DFT results

Calculations on interstitial C near the interfaces of SiO2 on 4H-SiC(0001) and (000-1) (2.1 Å into the amorphous SiO2 from interface 1, the Si face, (0001), of 4H-SiC against SiO2, bonded to 1 O at charge +2, bonded to 1 H + 1 O + 1 Si at charge -1) with DFT-HSE06 (remark: one site in one model; a metastable level; the defect moves or rebonds away from this site; this method missed its lab check) yield a Fermi level above the 4H-SiC VBM at which charge states +1 and 0 have equal formation energy of 0.30 eV, an ε(+1/0) relative to the conduction band minimum of 4H-SiC, measured downward of 2.83 eV, a +1/0 trap level above the valence band edge of amorphous SiO2 of 2.57 eV and a (+1/0) charge transition level below the CBM of amorphous SiO2 of 4.90 eV.